Simulation summary

* Cd₅STe₃Se (Pm): DFT (r2SCAN) density ρ 5.503 g cm⁻³, average nearest-neighbour interatomic distance 2.695 Å, unit-cell edge length a 7.753 Å, lattice constant b 4.490 Å, c 18.48 Å, angle β between the conventional lattice vectors a and c 97.91 deg
* (112̄0) PbRuTeO₆ surface (P312), 7.9 Å slab: DFT (r2SCAN) (remark: doubtful: it includes the strain energy of another functional's geometry) surface energy γ 0.76 J/m2
* TiFeSi (Pnma), (010) surface, 3.9 Å film: DFT (r2SCAN) (remark: doubtful: it includes the strain energy of another functional's geometry) surface energy γ 2.56 J/m2
* PdAgS4 (P2/c): DFT-PBEsol enthalpy of formation -0.14 eV atom⁻¹
* HfRh₆Ge₃P (P6̄m2): hybrid DFT (HSE06) DOS near E_F (about ±0.4 eV) 0.324 states/eV per atom
* (010) SrZrSe₃ surface (Pnma), 3.9 Å slab: hybrid DFT (HSE06) calculated minimum direct energy gap 2.506 eV
* ZrTaC₂ (P4/nmm): MS1 DOS near E_F (about ±0.2 eV) 0.232 states/eV per atom
* Pt₄Pd₃Ni (C2/m), V_Pt× defect (next to 3 Ni, 5 Pd and 4 Pt), supercell of 32 atoms: DFT-PBEsol DOS near E_F (about ±0.4 eV) 1.505 states/eV per atom, spin polarisation near the Fermi level -17.46 %, total spin magnetic moment of the cell 7.254 μ_B, highest spin magnetic moment among all atomic sites 0.826 μ_B
* In₄N₂PAs (P3m1), V_N× defect (site 2 of 2), 32-atom supercell, referenced to the pure elements: OFR2 (remark: doubtful: it includes the strain energy of another functional's geometry) formation energy 0.83 eV
* ZrTi₂TaN₄ (P2/m), substitutional vanadium impurity at the Ta site, 1 of 4 replaced: r2SCAN+D3(BJ) DOS near E_F (about ±0.4 eV) 0.390 states/eV per atom, spin polarisation near the Fermi level 0.74 %, highest spin magnetic moment among all atomic sites 1.735 μ_B
* (100) Sr₂SnS₃ surface (C2/c), 12.6 Å slab: DFT (r2SCAN) (remark: doubtful: it includes the strain energy of another functional's geometry) surface energy γ 0.83 J/m2
* (110) Hf₃Zr₂CN₄ surface (I4mm), 4.5 Å slab: DFT-PBEsol DOS near E_F (about ±0.2 eV) 0.491 states/eV per atom